Sc4InN5 in I4/mmm; mBJ; effective mass of electrons 0.40 m_e
PbZnI4 in P3m1, (0001) plane strained biaxially by +2.4%; DFT-PBEsol; effective mass of electrons 0.50 m_e